β-Si$_3$N$_4$, V$_\text{N}$-mediated O$_\text{N}$ diffusion, 2+ charge state by hybrid DFT (HSE06) (remark: At the highest saddle the closed shell isn't the lowest electronic state; this method missed its lab check) → [0 0 1] migration barrier 5.27 eV
Ba$_3$Pt$_2$O$_7$ [Cc], (010) surface, top layer 3 O, then Ba$_3$Pt$_3$O$_2$ by DFT (r2SCAN) → Δz of surface O (positive away from the slab center) -0.17 angstrom
Sn3Ge [P-4m2], (001) surface, ending in Sn over Ge by DFT (r2SCAN) → work function Φ 4.36 eV
SrGa2O4 [Ama2], (010) surface, ending in Ga2O2 over O, from the bulk band edges by hybrid DFT (HSE06) → conduction band minimum below the vacuum level 3.48 eV
monoclinic AlNbO4 [C2/m] by DFT (r2SCAN) → average volume per atom 11.8 Å3/atom
tetragonal SrTiO$_3$, migration of the Al interstitial, 3+ charge state by RPA+ on HSE06's orbitals (remark: this method missed its lab check) → 3D migration barrier 0.38 eV
alpha-quartz SiO$_2$ [P3$_2$21], B–N complex (B$_\text{Si}$–N$_\text{O}$) by PBE0 → (+/0) donor level above the valence band 2.83 eV, (0/-) acceptor level above the valence band 3.79 eV, (-/2-) double acceptor level above the valence band 6.14 eV
Sb$_2$S$_3$ [C2/m], O-for-S substitution (O$_\text{S}$), Wyckoff position 4i (0.29, 0, 0.37), at the chemical potential limit that most favours the defect by r²SCAN+rVV10 with HSE06 band edges (remark: further charges may be stable) → defect formation energy with E$_F$ halfway between the VBM and CBM 0.68 eV